DFT results

According to r2SCAN+rVV10, the band of the umbrella of SiH3 bonded to Ge (one mode per cell) at the reacting site before the step SiH3* → SiH* + H2(g) (at two bonded surface atoms (Ge-SiH3 and Ge-H)) on H/Si(110) (H-capped everywhere but the reacting site) (1.3 nm² surface cell) (remark: not checked against measurements; this method's intensities are noisy on Si and Ge, and weak ones by twofold or more) has an absolute IR intensity A per cell (E-field perpendicular to the surface) of 110 km/mol.
At the PBEsol level, the band of the O-H stretch of weakly hydrogen-bonded OH bonded to Si (one mode per cell) on α-cristobalite SiO2(101) with 2.4 OSiMe3 and 2.4 OH per nm² (1.6 nm² cell) (remark: not checked against measurements; one of several forms of this termination) shows an absolute IR intensity A per cell (E-field perpendicular to the surface) of 17 km/mol.